Computed values

Formula & Space group & System & Method & Result \\
\hline
Ni2Pd4Cu3Sn3 & P3m1 & at 2 GPa & r²SCAN & unit-cell edge length a 4.351 Å; length of lattice vector c 10.68 Å; density 10.34 g/cm3; ⟨dNN⟩ 2.575 Å; d_min(Pd–first shell) 2.571 Å; longest Pd bond length in the first coordination shell 3.254 Å \\
cesium mercury gallium fluoride (CsHgGaF6) & #149 & - & HSE & unit-cell edge length a 5.782 Å; length of lattice vector c 6.276 Å; density 4.727 g/cm3; ⟨dNN⟩ 2.080 Å; d_min(Cs–first shell) 3.021 Å; longest Cs bond length in the first coordination shell 3.021 Å \\